* a-Y₀.₇Hf₀.₃ON₀.₄₃ deposited on 4H-SiC: r²SCAN with hybrid band edges (remark: a learned potential made the glass; this method failed a lab check: barrier for electrons) electron barrier -0.323 eV
* Ti₃Au/c-BN (001) Schottky contact: r²SCAN with HSE06 band edges (remark: this method failed its lab check) electron barrier 3.14 eV, hole barrier 2.64 eV
* ScSi/Si (110) Schottky contact, with Ca segregated at the interface: r²SCAN with HSE06 band edges (remark: this method failed its lab check) electron barrier 0.49 eV, hole barrier 0.62 eV
* WGe2 on ZnO(000-1): r²SCAN with HSE06 band edges (remark: this method failed its lab check) electron barrier -0.40 eV, hole barrier 2.90 eV
* I4/m Hf5Te4(100) on R-3 ZnTiO3(10-14): r²SCAN+rVV10 with HSE06 band edges (remark: this method failed a lab check: a barrier's change between two metals on one substrate) electron barrier 0.59 eV, hole barrier 4.17 eV
* Pd₅B₂/Si (111) Schottky contact: r²SCAN with HSE06 band edges (remark: this method failed its lab check) electron barrier 0.64 eV, hole barrier 0.47 eV
* Fm3̄m NdSe (100)/F4̄3m ZnTe (100) Schottky contact: r²SCAN+rVV10 with HSE06 band edges (remark: this method failed a lab check: a barrier's change between two metals on one substrate; 4f levels left out) electron barrier 0.82 eV, hole barrier 1.22 eV
* VSi2 on SiGe(001): r²SCAN with HSE06 band edges electron barrier 0.72 eV, hole barrier 0.31 eV
* PbWO₄ (001) covered by Ni (111): r²SCAN+rVV10 with HSE06 band edges electron barrier 1.59 eV
* TiRe/GaSb (100) Schottky contact: r²SCAN with HSE06 band edges (remark: this method failed its lab check) electron barrier 0.66 eV, hole barrier -0.13 eV
* ScRu on AlN(0001): r²SCAN with HSE06 band edges (remark: this method failed its lab check) electron barrier 2.42 eV, hole barrier 3.19 eV
* Tl on CdTe(001): r²SCAN with HSE06 band edges (remark: this method failed a lab check: a barrier's change between two contacts on one III–V crystal; this method failed a lab check: a barrier's change between two nitrides or other such compounds on Si or Ge) electron barrier 0.16 eV, hole barrier 1.09 eV
* F_i at the TiN(111)/4H-SiC(0001) interface, 3.05×10¹⁴ per cm²: r²SCAN (remark: the cell has a built-in field; an idealized interface; this method failed its lab check on Si and Ge) electron barrier 2.16 eV, hole barrier 0.44 eV
* V₂C/F-terminated diamond (110) Schottky contact: r²SCAN with HSE06 band edges (remark: this method failed its lab check) electron barrier 3.17 eV, hole barrier 2.13 eV
* Zr₃In/AlGaN₂ (0001̄) Schottky contact: r²SCAN with HSE06 band edges (remark: this method failed its lab check) electron barrier -0.25 eV, hole barrier 4.43 eV
* R3̄m LiPb (101̄1)/P6₃mc CdS (112̄0) Schottky contact: r²SCAN+rVV10 with HSE06 band edges (remark: this method failed a lab check: a barrier's change between two metals on one substrate) electron barrier 0.05 eV, hole barrier 2.14 eV